DFT (PBEsol) gives tetragonal Cu2GeSb2 (#122) a volume per atom of 22.7 Å3/atom.